Al5 As1 Ga1 P5 in No. 156; DSH; calculated max. energy gap near E_F 2.153 eV; calculated energy separation between the highest filled and lowest empty states 2.153 eV
ilmenite CdSnO3 in R-3, Bi substituting for Cd, 1 in 8; r2SCAN+D3(BJ); calculated max. energy gap near E_F 1.768 eV; calculated energy separation between the highest filled and lowest empty states 0.000 eV [experimental value: undoped CdSnO3 (ilmenite, R-3): band gap = 3.07 eV]
MgCdZn4S6 in P3m1; HSE06; calculated max. energy gap near E_F 2.829 eV; calculated energy separation between the highest filled and lowest empty states 2.829 eV
ZrSnS3Se in Pmn21, Ga substituting for Sn, 1 in 4; mBEEF; calculated max. energy gap near E_F 0.213 eV; calculated energy separation between the highest filled and lowest empty states 0.000 eV
strontium mercury oxide (SrHgO2) in No. 166, Bi_Hg center, site fraction 1/7; GGA-PBEsol; calculated max. energy gap near E_F 1.253 eV; calculated energy separation between the highest filled and lowest empty states 0.272 eV
wurtzite BeO in No. 186; r²SCAN; calculated max. energy gap near E_F 8.551 eV; calculated energy separation between the highest filled and lowest empty states 8.551 eV [experimental value: band gap = 10.5 eV (300 K, average over anisotropy)]
hafnium titanium tin sulfide (Hf2TiSnS8) in No. 156, neutral Ti_Hf center (site 1 of 2), 36-atom supercell; optB86b-vdW; calculated max. energy gap near E_F 0.462 eV; calculated energy separation between the highest filled and lowest empty states 0.462 eV
Sr3MoO6 in P21/c; r2SCAN+rVV10; calculated max. energy gap near E_F 2.695 eV; calculated energy separation between the highest filled and lowest empty states 2.695 eV